Computed values

## hexagonal IrLi (space group P6̄m2, #187)
r²SCAN results
density: 12.48 g/cm³
energy above competing phases: 24 meV/atom
cohesive energy: 4.61 eV/atom
states at Fermi level: 0.54 per eV per atom

## trigonal Cs₂ZrI₆ (cesium zirconium iodide) (space group P3̄m1, #164)
r2SCAN+rVV10 results
density: 4.80 g/cm³
energy above competing phases: 18 meV/atom
cohesive energy: 3.26 eV/atom

## ScMoO4 (space group C2/m)
r²SCAN results
density: 4.95 g/cm³
energy above competing phases: 50 meV/atom
cohesive energy: 6.31 eV/atom

## wülfingite (zinc(II) hydroxide)
r2SCAN+rVV10 results
density: 3.21 g/cm³
energy above competing phases: 8 meV/atom
cohesive energy: 3.71 eV/atom
expt.: density 3.05 g/cm³ (288 to 298 K)

## cubic palladium diselenide
r2SCAN+rVV10 results
density: 7.35 g/cm³
energy above competing phases: 27 meV/atom
cohesive energy: 3.58 eV/atom
states at Fermi level: 0.59 per eV per atom
expt.: PdSe2 (distorted pyrite-type orthorhombic, Pbca): density 6.77 g/cm³

## monoclinic CoLi₃F₅ (space group P2₁/c, #14)
r2SCAN+U results
density: 3.41 g/cm³
energy above competing phases: 45 meV/atom

## monoclinic PbSrCs₂F₆ (space group Pc, #7)
r²SCAN results
density: 5.14 g/cm³
cohesive energy: 4.31 eV/atom

## rhombohedral TlOBr (space group R3̄m, #166)
r2SCAN+rVV10 results
density: 8.14 g/cm³
energy above competing phases: 25 meV/atom
cohesive energy: 2.93 eV/atom

## monoclinic YKGeS₄ (space group P2₁, #4)
r2SCAN+rVV10 results
density: 3.14 g/cm³
energy above competing phases: -22 meV/atom
cohesive energy: 4.56 eV/atom

## SnHPO3 (space group Cc)
r2SCAN+rVV10 results
density: 3.94 g/cm³
energy above competing phases: 5 meV/atom
cohesive energy: 4.65 eV/atom

## tetragonal RuNb₂H (space group I4/mcm, #140)
r²SCAN results
density: 8.93 g/cm³
cohesive energy: 5.57 eV/atom
states at Fermi level: 0.689 per eV per atom

## tetragonal RhMgH (space group P4/mmm, #123)
r2SCAN+rVV10 results
density: 6.53 g/cm³
energy above competing phases: -47 meV/atom
cohesive energy: 3.79 eV/atom
states at Fermi level: 0.21 per eV per atom

## trigonal Zr₂Al₈N₉ (space group P3m1, #156)
r²SCAN results
density: 4.01 g/cm³
cohesive energy: 5.93 eV/atom
states at Fermi level: 0.073 per eV per atom

## Pb2ZnI6 (space group Pm)
r2SCAN+rVV10 results
density: 5.58 g/cm³
energy above competing phases: 34 meV/atom
cohesive energy: 2.52 eV/atom

## Sc3MgN (space group Pm-3m)
r2SCAN+rVV10 results
density: 3.15 g/cm³
energy above competing phases: -1 meV/atom
cohesive energy: 4.78 eV/atom
states at Fermi level: 0.78 per eV per atom

## Ca2ScNbO6 (space group R3)
r²SCAN results
density: 4.18 g/cm³
energy above competing phases: 19 meV/atom
cohesive energy: 6.57 eV/atom